When V_O defect in amorphous InGaZnO₄ generated with a cooling rate of 270 K/ps (168-atom supercell, sample 7) is calculated with HSE06 (relaxed in HSE06) (remark: a learned potential made the glass; not checked against measurements; the RPA puts such levels lower in energy; corrected for the glass's own relaxation), the (+2/0) charge transition level below the conduction band minimum, between the most stable site of each charge state is -0.21 eV. When H2 adsorbed on a full inhibitor layer of acetic acid (bound by AcOH → C2H3O* + O* + ½ H2; 3.9 per nm²) on pristine Mo(110) (1.54 nm² of surface per supercell) is calculated with optB88-vdW//r2SCAN+rVV10 (remark: r2SCAN+rVV10 missed its lab check on layers' densities and losses), the adsorption energy of the intact molecule, negative when bound is -0.10 eV. When a Zr dopant on a Hf site (ZrHf) in monoclinic hafnium oxide (space group P2₁/c) (charge -1, spin 1/2, about C1 symmetry, nucleus: Hf with 7 O at 2.06 to 2.25 Å, 3.41 Å from the atom with the most spin) is calculated with hybrid DFT (HSE06) (remark: hardly checked against measurements for such a metal; the orbital term is left out, and may be large; the isotropic part lacks core polarization), the smallest-magnitude principal value of the ¹⁷⁷Hf hyperfine tensor is 11.5 MHz, the ¹⁷⁷Hf principal hyperfine coupling constant (middle by magnitude) is 13.4 MHz and the ¹⁷⁷Hf HFC principal value A_ii (greatest in magnitude) is 13.8 MHz. We ran r2SCAN on r2SCAN+rVV10 geometries on vanadium-doped 2H-MoSe₂ (P63/mmc) at a doping concentration of 2.0×10²¹ cm⁻³ (12.5% of Mo sites) (neutral dopants periodically arranged in the layered bulk, cell fixed to the undoped r2SCAN+rVV10 one, spin-orbit interaction omitted) (remark: not checked against measurements) and found that its Fermi level penetration into the valence band (rigid bands of the pure host, same hole density) is 0.466 eV and its density of states at the Fermi energy for a rigid-band model of the pristine host with equal hole density is 1.3e+22 per eV per cm³.